1. orthorhombic CuGeO₃, -0.5% strain applied along the [010] axis: PBEsol+D3(BJ) (remark: not the ground state) net moment 0.19 μB per atom
2. RhCoLa in Imma, at the lattice parameters of LaIrRh: r²SCAN net moment 0.44 μB per atom
3. FeEu₂H₆ in Fm-3m, (001) in-plane biaxial strain of -1%: LC-ωPBE net moment 1.56 μB per atom
4. Mg₅Ti₃ in Pmmm: TM net moment 0.35 μB per atom
5. CuAgMnSbS4 in I-4: r²SCAN net moment 0.51 μB per atom
6. PtMn₃N in P-4m2: GGA-PBEsol net moment 0.00 μB per atom
7. HgMn3S2Te2 in Cm: TASK net moment 0.00 μB per atom
8. FeCo2PtN in P4/mmm: GGA-PBEsol net moment 1.19 μB per atom